DFT results

CCSD(T)//PBE0-D3(BJ) predicts that the gas-phase reaction Si(CH3)3(N(CH3)2) → Si(CH3)3(N(CH2)(CH3)) + H (remark: not checked against measurements) has a reaction enthalpy at 298 K of 379.3 kJ/mol.
ωB97M-V//PBE0-D3(BJ) gives the gas-phase reaction Ga(NEt2)3 + H2S → Ga(NEt2)2(SH) + HNEt2 (remark: not checked against measurements) a reaction enthalpy at 298 K of -59.2 kJ/mol, a Gibbs energy of reaction at 298 K and 1 bar of -71 kJ/mol, a Gibbs energy of reaction at 500 K and 1 bar of -80 kJ/mol and a Gibbs energy of reaction at 700 K and 1 bar of -89 kJ/mol.